Computed values

| Formula | Space group | Theory | Total magnetic moment per atom [μB/atom] |
|---|---|---|---|
| CaTa2O6 | P-3 | PBE0 | 0.00 |
| Zn3BeSe4 | R3m | r2SCAN | 0.00 |